Computed values

crystal	symmetry	system	functional	S (900 K, doping 1e+18 cm⁻³) [μV K⁻¹]	S (900 K, doping 1e+19 cm⁻³) [μV K⁻¹]	S (900 K, doping 1e+20 cm⁻³) [μV K⁻¹]	S (900 K, doping 1e+21 cm⁻³) [μV K⁻¹]
CaZnO2	Pnma	p-type transport	r2SCAN+SOC	808	609	411	214
BaTeO4	P2_1/c	p-type transport	r2SCAN+SOC	812	614	416	221